Formula; System; Functional; Remark; Charge-state transition level (0/+1) referenced to the VBM [eV]; Charge-state transition level (0/+1) under the CBM [eV]
sapphire (alumina); point defect Al_i, spin state with total moment 0 μB for defect charge +1 and 1 μB for defect charge 0, metastable form of the defect at charge +1; r2SCAN; this method missed its lab check; 6.21; 0.94